First-principles data

crystal & symmetry & system & functional & electron effective mass [m₀] \\
\hline
double perovskite Ba₂CaMoO₆ & - & under biaxial strain of +3% in the (001) plane, other dimensions fixed & SCAN & 0.96 \\
ordered In₀.₂₅Ga₀.₇₅P & R3m & -2.4% uniaxial strain parallel to [1-100] & DFT (LDA) & 0.25 \\
lithium manganese arsenate & I-4 & - & DFT-PBE & 0.45 \\
Ba₂PbSn₃O₉ & P4/mmm & +2% uniaxial strain parallel to [100] & DFT-PBEsol & 0.18 \\